Simulation summary

Within r²SCAN on HSE06 geometries, the N_O-Na_Zn complex in B4 ZnO (charge +2, spin 1, about C1 symmetry, nucleus: Zn with 3 O at 1.93 Å and 1 N at 2.08 Å, 2.08 Å from the atom with the most spin) (remark: the isotropic part lacks core polarization) is found to have an isotropic ⁶⁷Zn hyperfine coupling a of 6.04 MHz and an axial ⁶⁷Zn hyperfine coupling b (A∥ = a + 2b) of 3.53 MHz.